1. SrCa3Al2Ge2O12 in Pm: r²SCAN+rVV10 (remark: the magnetic order is undecided) magnetization M 0.09 μB/atom
2. tetragonal gallium monoselenide in #140: r²SCANh magnetization M 0.00 μB/atom
3. HfZrO2 in P321: r2SCAN meta-GGA magnetization M 0.00 μB/atom
4. trigonal Cd2CsInTe4 in #152: HSE06 hybrid DFT magnetization M 0.00 μB/atom
5. La2YPo3 in P-3m1: r2SCAN meta-GGA magnetization M 0.00 μB/atom
6. monoclinic Na4OPd2 in #15: DFT (PBEsol) magnetization M 0.00 μB/atom
7. trigonal F6HfTl2 in #164: r²SCAN+rVV10 magnetization M 0.00 μB/atom
8. tetragonal BaMgSi in #129: r²SCAN+rVV10 magnetization M 0.00 μB/atom